Computed values

HfWO₄ (P4/mmm), uniaxial [001] strain of +1.5%, laterally clamped by SCAN → electronic DOS in a window of about ±0.2 eV centered on the Fermi energy 0.713 states/eV per atom
HfMoN (P3m1) by r²SCAN → electronic DOS in a window of about ±0.2 eV centered on the Fermi energy 0.301 states/eV per atom, ⟨vF⟩ 5.979 10⁵ m/s